Compound	Symmetry	Method	Remark	net spin moment [μB/atom]	lab value
tetragonal BiOBr	P4/nmm	r2SCAN+rVV10	-	0.00	-
MgHg2Se3	Cc	r2SCAN+rVV10	-	0.00	-
Ba₄Y₂O₇	No. 14	r²SCAN	-	0.00	-
CaCu2Ge2	I4/mmm	r²SCAN	-	0.00	-
ordered In₀.₈₇₅Ga₀.₁₂₅Sb	No. 216	r2SCAN+rVV10	-	0.00	-
MoRh₂	No. 62	r²SCAN	-	0.00	-
BaSnCl₂F₂	No. 99	HSE	-	0.00	-
TmPd₆Bi	No. 123	r²SCAN	4f moments left out	0.00	-
TiBe₁₅Si₁₆As₃₂	No. 82	r²SCAN	the magnetic order is undecided	0.03	-
ordered Hg₀.₂₅Cd₀.₇₅Se	No. 215	HSE06+D3	-	0.00	-
Ba₅BeIr₄O₁₈	No. 1	r²SCAN	-	0.07	-
Ta₅W₄	No. 139	r²SCAN	-	0.00	-
ordered LaIn₀.₀₆₂₅Ga₀.₉₃₇₅O₃	No. 148	HSE	-	0.00	-
Bi₈CuSi₇O₂₈	No. 1	r²SCAN	the magnetic order is undecided	0.07	-
ErZr₂Fe₉	No. 166	r²SCAN	4f moments left out	1.52	-
YMn₂GeC	No. 63	r²SCAN	-	0.00	-
Tl₂Ba₂Ca₃Cu₄O₁₂	No. 139	r2SCAN+rVV10	-	0.00	-
ScMg₂	No. 63	r²SCAN	the magnetic order is undecided	0.07	-
Zr₈C₄O₃	No. 12	r²SCAN	-	0.00	-
Ga27As26N	P1	HSEsol	-	0.00	-
NaSmTe₂	No. 166	r2SCAN+rVV10	4f moments left out	0.00	-
ICl	No. 14	r2SCAN+rVV10	-	0.00	-
AgCuZrTe₃	No. 12	r²SCAN	-	0.00	-
L12 Fe₃Pt	-	r²SCAN	-	2.34	saturation moment per atom 2.2 μB (Cu3Au (L1_2) type, ordered, extrapolated to 0 K, magnetization)